Simulation summary

HSE06 gives Rb2Hg2PdCl8 in C2/m, no. 12 a theoretical lowest direct bandgap of 3.31 eV.